Simulation summary

formula & case & method & remark & result \\
\hline
m-HfO2(001) on a-SiO2 & O vacancy with added 2 H (charge 0; 1.2 Å into the monoclinic HfO2 from the interface; nearest its centre are H at 0.8 Å, H at 1.1 Å and Hf at 1.8 Å) in a stack & PBEsol on HSE06 geometries & atoms' shifts narrowly missed their lab check; one small model of the interface & initial-state O 1s binding-energy shift caused by the defect (one atom 2.9 Å from the defect's centre) 0.02 eV; initial-state O 1s binding-energy shift caused by the defect (one atom 3.0 Å from the defect's centre) 0.03 eV; initial-state O 1s binding-energy shift caused by the defect (one atom 3.2 Å from the defect's centre, the lower in value of 2 sorts there) 0.09 eV; initial-state O 1s binding-energy shift caused by the defect (one atom 3.2 Å from the defect's centre, the higher in value of 2 sorts there) 0.16 eV; initial-state O 1s binding-energy shift caused by the defect (one atom 3.3 Å from the defect's centre, the lower in value of 2 sorts there) -0.18 eV; initial-state O 1s binding-energy shift caused by the defect (mean over 2 atoms 3.3 Å from the defect's centre, the higher in value of 2 sorts there) 0.00 eV \\
SiO2 film on the Si(001) substrate in model 2 & regular Si-Si bond with added H (charge 0; spin moment 1 μB; 1.8 Å into the Si from the interface; nearest its centre are Si at 0.9 Å, Si at 2.3 Å and H at 2.6 Å) in a stack & PBEsol on HSE06 geometries & atoms' shifts narrowly missed their lab check; one small model of the interface; atoms move off their sites; the passivant doesn't stay bonded at the defect; the named bond stays whole, and another breaks & initial-state O 1s binding-energy shift caused by the defect (one atom 4.3 Å from the defect's centre) -0.05 eV; initial-state Si 2p binding-energy shift caused by the defect (one atom 4.3 Å from the defect's centre) -0.05 eV; initial-state Si 2p binding-energy shift caused by the defect (mean over 2 atoms 4.6 Å from the defect's centre) -0.08 eV; initial-state Si 2p binding-energy shift caused by the defect (one atom 5.1 Å from the defect's centre) 0.02 eV; initial-state Si 2p binding-energy shift caused by the defect (one atom 5.2 Å from the defect's centre) 0.00 eV; initial-state Si 2p binding-energy shift caused by the defect (one atom 5.7 Å from the defect's centre) -0.38 eV \\